monoclinic TiSi3 (P21/c); DFT-r2SCAN; volume 15.9 Å³ per atom
Zn2TiO4 (P4322); DFT-HSE06; computed energy gap 4.16 eV; vs observed: Zn2TiO4 (cubic inverse spinel, Fd-3m): optical gap = 3.56 eV (direct Tauc plot, phase assigned within multiphase powder, diffuse reflectance Tauc plot)
orthorhombic Co2Rh (101) (Pnma); DFT-r2SCAN; surface energy σ 2.32 J/m2
AuCr2SbO4 (P3); r2SCAN+U+rVV10; ρ 7.28 g/cm^3; energy above the lowest-energy combination of other phases 80 meV per atom; DOS at E_F 0.06 per eV per atom
SrFe2O5 (C2/m); r2SCAN+U; magnetic moment 0.12 μ_B/atom
B2 CoAl (210); DFT-r2SCAN; surface energy σ 2.67 J/m2
MnZrSe3 (P21/m); r2SCAN+rVV10; ρ 5.48 g/cm^3; energy above the lowest-energy combination of other phases 2 meV per atom; atomization energy per atom 4.82 eV atom⁻¹
tetragonal Fe4Co4Si3 (I-4m2); DFT-r2SCAN; volume 11.4 Å³ per atom
ZrReSi (P-62m), (11-21) surface; DFT-r2SCAN; surface energy σ 2.63 J/m2
monoclinic In2SiO5 (C2/c); DFT-r2SCAN; E_form -2.29 eV atom⁻¹
orthorhombic Cu4MgO3 (Ima2); DFT-r2SCAN; computed smallest direct gap 1.23 eV
Ta3C2O2 (P-3m1); r2SCAN+rVV10; ρ 12.41 g/cm^3; atomization energy per atom 8.05 eV atom⁻¹; DOS at E_F 0.417 per eV per atom